With PW91, we obtain for the (11-20) facet of Hg2SSe (space group #156) (slab thickness = 4.3 Å) an ionization potential (IP) of 5.47 eV.